DFT results

## NaZn2BO3F2 (R-3c), pressure: 5 GPa
LAK results
remark: doubtful: it includes the strain energy of another functional's geometry
enthalpy relative to the R32 phase: -0.030 meV atom⁻¹